First-principles data

We ran rev-vdW-DF2 on Ge2As2Te5 (#164) (at p = 0.5 GPa) (remark: doubtful: the gap is so narrow that the bands may be inverted) and found that its hole mass (harmonic mean over directions) is 0.052 m_e.

When GaAlP2 (P3m1) is calculated with DFT (PBEsol), the hole mass (harmonic mean over directions) is 0.309 m_e.

We ran r²SCAN+D3(BJ) on cubic Si3N4 ((001) biaxial strain, ε = -0.75%) (remark: doubtful) and found that its hole mass (harmonic mean over directions) is 0.865 m_e.

We ran DFT (PBE) on the lithium silver fluoride Li4AgF5 (#12) ((001) biaxial strain, ε = +1.5%) (remark: doubtful) and found that its hole mass (harmonic mean over directions) is 8.486 m_e.